Calculated properties

HSE06 on r²SCAN geometries predicts that an O atom (bonded to 2 In and 2 Zn; 3.30 Å from the defect) at an O vacancy (charge +2; the missing O was bonded to 3 In and 1 Ga; nearest metals In at 2.0 Å, Ga at 2.2 Å, In at 2.4 Å, In at 2.8 Å and Zn at 3.5 Å) in amorphous InGaZnO4 of low density (4.75 g/cm³) (remark: such values missed their lab check; a learned potential made the glass; the sign means little, as η is near 1) has a quadrupole coupling C_Q of ¹⁷O of -2.56 MHz.